Computed values

According to HSE06-D3(BJ)//r²SCAN+rVV10 with a ωB97M-V cluster correction, the reaction O-H* + SnMe4 → O-SnMe3* + CH4 (first ligand exchange) on hydroxylated α-cristobalite SiO2(101) (single silanols, 4.9 OH/nm²) (1.63 nm² supercell) (remark: r2SCAN+rVV10 missed its lab check on barriers) has a barrier height ΔE‡ referenced to the adsorbed reactant state of 1.32 eV, a TS energy relative to isolated reactants of 0.77 eV, a reverse barrier height measured from the adsorbed product state of 2.26 eV and an overall activation energy (maximum energy increase from any state to any later state, including desorption) of 1.32 eV.